Simulation summary

- Co₇FePd₄ [No. 156]: DFT (r2SCAN) D(E) averaged from about 0.4 eV below to about 0.4 eV above E_F 0.725 states/eV per atom, spin polarization P close to the Fermi level -60.94 %, largest local magnetic moment (spin contribution) 2.935 Bohr magnetons
- Cu₅Pt₇ [No. 5]: hybrid DFT (HSE06) D(E) averaged from about 0.4 eV below to about 0.4 eV above E_F 0.578 states/eV per atom
- Hf₂S [No. 194], Re-for-Hf substitution, site fraction 1/16: optB88-vdW D(E) averaged from about 0.4 eV below to about 0.4 eV above E_F 0.372 states/eV per atom
- AuHf₄N₂Sn [No. 187], (112̄0) slab, t_film = 8.1 Å: optPBE-vdW (remark: doubtful: it includes the strain energy of another functional's geometry) surface energy σ 1.7 J m⁻²
- MgPb3S2Se2 [R3m], Sb substituting for Pb (next to 6 S), 1 in 12: revTPSS (remark: doubtful: it includes the strain energy of another functional's geometry) energy of substitution 1.5 eV
- STeTi [No. 166], 2D slab, layer number N = 1: rVV10 cleavage energy 0.4 J m⁻²
- Ba2Pt8As [Cm], neutral As-on-Pt antisite (next to 1 As), 33-atom cell: DFT (r2SCAN) D(E) averaged from about 0.4 eV below to about 0.4 eV above E_F 0.509 states/eV per atom
- As₂CaY₂ [No. 127], (100) slab, t_film = 7.8 Å: hybrid DFT (HSE06) (remark: doubtful: this k-mesh is coarse for a metal) ionization energy 3.5 eV
- CoNi₄ [No. 87]: MS-B86bl magnetic moment 0.9 Bohr magnetons per atom
- AgNO₃ [No. 18], (001) slab, t_film = 10.2 Å: hybrid DFT (HSE06) calculated E_g^dir 4.144 eV
- HgIn2PbCl4 [C2/m], (010) surface, 4.3 Å film: hybrid DFT (HSE06) surface energy σ 0.1 J m⁻²
- Co₅PdPt₂ [No. 139], Ga-for-Co substitution (next to 8 Co and 4 Pt), site fraction 1/20: DFT (PBEsol) D(E) averaged from about 0.4 eV below to about 0.4 eV above E_F 1.135 states/eV per atom, spin polarization P close to the Fermi level -60.11 %, cell spin magnetic moment 37.53 Bohr magnetons, largest local magnetic moment (spin contribution) 1.841 Bohr magnetons
- Co₆Fe₂NiY₃ [No. 12], neutral Y on the Co site, supercell of 36 atoms: DFT (PBEsol) (remark: doubtful: it relaxed to a cell whose proportions differ from the given one's by over 8%) D(E) averaged from about 0.4 eV below to about 0.4 eV above E_F 1.246 states/eV per atom, spin polarization P close to the Fermi level -25.51 %, cell spin magnetic moment 20.23 Bohr magnetons, largest local magnetic moment (spin contribution) 2.031 Bohr magnetons
- Cd₃PbS₃Se [No. 8]: hybrid DFT (HSE06) Voigt–Reuss–Hill shear modulus 11.72 GPa, aggregate Young's modulus Y (VRH) 31.52 GPa, energy of mixing ΔE_mix (reference states: PbCd₃S₄ and PbCd₃Se₄, both in space group Cm) -1.156 meV per atom, Poisson's ratio (Hill) 0.345, polycrystalline longitudinal elastic wave velocity v_l 3.014 km/s, polycrystalline transverse sound velocity 1.465 km/s
- As₄Ga₂In₅P₃ [No. 8], neutral vacant As site (site 2 of 4), 42-atom host supercell, chemical potentials taken from the elemental phases: TM (remark: doubtful: it includes the strain energy of another functional's geometry) formation energy E_f 2.2 eV
- MgO₂Zn [No. 113], neutral Zn on the Mg site (site 2 of 2), supercell of 32 atoms: hybrid DFT (HSE06) average outward displacement of the defect's nearest neighbors 0.016 Å, largest atomic shift in the host crystal 0.017 Å